Crystal  Method  Remark  log10 k_des(200 °C) in s⁻¹  log10 k_des(300 °C) in s⁻¹  log10 k_des(400 °C) in s⁻¹
CH₃Cl on Mo(321)  detailed balance with unit sticking on rev-vdW-DF2  this method missed its lab check on binding energies  6.4  7.9  8.8
MoOI₃ adsorbed on the Si-terminated (101̄1) surface of hexagonal MoSi₂  detailed balance with unit sticking on optB88-vdW//rev-vdW-DF2  the same calculation in rev-vdW-DF2 missed its lab check on binding energies; the surface itself rearranges  -18.9  -12.2  -7.6
Ru(CH₂CHCHCH₂)(CO)₃ on Ru(0001)  detailed balance with unit sticking on RPBE//rev-vdW-DF2  the same calculation in rev-vdW-DF2 missed its lab check on binding energies  1.8  4.9  7.0
CH3CH2OH adsorbed on Ir(111)  detailed balance with unit sticking on rev-vdW-DF2  this method missed its lab check on binding energies  8.8  10.1  11.0